DFT results

Calculations on a Cu atom occupying a Cd lattice site (CuCd) in Mg$_{4}$CdTe$_{5}$ [No. 156] with r2SCAN+rVV10, against HSE06's band edges yield a defect's acceptor level, above the valence-band top of 0.97 eV and a defect's deepest level, from the nearer band edge of 0.97 eV.
With a hydrogen-like model (on r2SCAN's band mass), we obtain for a Ga atom occupying a Si lattice site (GaSi) in BeCdSi$_{2}$As$_{4}$ [No. 82] (remark: a hydrogen-like estimate) a defect's acceptor level, above the valence-band top of 0.03 eV and a defect's deepest level, from the nearer band edge of 0.03 eV.
With r2SCAN+rVV10, against HSE06's band edges, we obtain for substitutional potassium on the zinc site in zinc diazide [P2_1/c] a defect's acceptor level, above the valence-band top of 1.56 eV, a defect's deepest level, from the nearer band edge of 1.56 eV, a peak of the defect's emission of 2.09 eV and a defect's classical barrier to capture of 0.87 eV.
Calculations on Li on Zn's site in Mg8ZnN6 [P63/mcm] with r2SCAN, against HSE06's band edges yield a defect's acceptor level, above the valence-band top of 0.82 eV and a defect's deepest level, from the nearer band edge of 0.82 eV.
With a hydrogen-like model (on r2SCAN+rVV10's band mass), we obtain for an As atom occupying a S lattice site (AsS) in MoS$_{2}$ [No. 194] (remark: a hydrogen-like estimate) a defect's acceptor level, above the valence-band top of 0.09 eV and a defect's deepest level, from the nearer band edge of 0.09 eV.
With a hydrogen-like model (on r2SCAN+rVV10's band mass), we obtain for F at an interstitial site (F$_\text{i}$) in HgGaSbTe [No. 160] (remark: a hydrogen-like estimate) a defect's acceptor level, above the valence-band top of 0.02 eV and a defect's deepest level, from the nearer band edge of 0.02 eV.
Calculations on a Li atom occupying a Zn lattice site (LiZn) in CdZn$_{2}$Se$_{3}$ [No. 9] with a hydrogen-like model (on r2SCAN+rVV10's band mass) (remark: a hydrogen-like estimate) yield a defect's acceptor level, above the valence-band top of 0.08 eV and a defect's deepest level, from the nearer band edge of 0.08 eV.
With r2SCAN, against HSE06's band edges, we obtain for an In atom occupying a Ti lattice site (InTi) in n = 3 Ruddlesden–Popper Sr$_{4}$Ti$_{3}$O$_{10}$ a defect's acceptor level, above the valence-band top of 0.46 eV and a defect's deepest level, from the nearer band edge of 0.46 eV.
With r2SCAN, against HSE06's band edges, we obtain for Sc on Zr's site in MgZrO3 [R3c] a defect's acceptor level, above the valence-band top of 1.35 eV and a defect's deepest level, from the nearer band edge of 1.35 eV.
With r2SCAN+rVV10, against HSE06's band edges, we obtain for Ge on Sb's site in Sr5Sb2O2 [Ima2] a defect's acceptor level, above the valence-band top of 0.83 eV and a defect's deepest level, from the nearer band edge of 0.83 eV.
Calculations on a vanadium atom occupying a Sn lattice site in Be$_{2}$SnSiAs$_{4}$ [No. 82] with r2SCAN, against HSE06's band edges yield a defect's acceptor level, above the valence-band top of 0.30 eV and a defect's deepest level, from the nearer band edge of 0.30 eV.
Calculations on an As atom occupying a Se lattice site (AsSe) in W$_{3}$MoSe$_{8}$ [No. 187] with a hydrogen-like model (on r2SCAN+rVV10's band mass) (remark: a hydrogen-like estimate) yield a defect's acceptor level, above the valence-band top of 0.10 eV and a defect's deepest level, from the nearer band edge of 0.10 eV.